First-principles data

1. GdMoO4Cl (space group C2/m, No. 12): r²SCAN+U crystal density 4.70 g cm⁻³, E_compound − E_competing phases -27 meV per atom
2. K2SbO2(PO4) (space group Pnma, No. 62): DFT-r2SCAN K0 46 GPa